crystal; symmetry; theory; total magnetic moment per atom [Bohr magnetons per atom]
Fe2VAl; R3m; DFT-r2SCAN; 0.00
Ta28HgTe4Se4; P-42m, #111; r²SCAN+rVV10; 0.00
HfSi2N4; R-3m, #166; DFT-HSE06; 0.00
RbPd2As2; C2/m; DFT-r2SCAN; 0.00
MgZnSnIrSbO8; P21, #4; DFT-HSE06; 0.00
ScIn2O2; P-3m1, #164; DFT-r2SCAN; 0.00
CuVS3; Pnma, #62; r²SCANh; 0.00
SnGe6Si; I-42m; r²SCAN+rVV10; 0.00
SO2; Aea2, #41; DFT-r2SCAN; 0.00
Ni3InSnS2; R-3m, #166; DFT-r2SCAN; 0.00
Ag2ZnSiO4; Pc, #7; DFT-r2SCAN; 0.00
Rh4GeB; Pnma, #62; DFT-r2SCAN; 0.00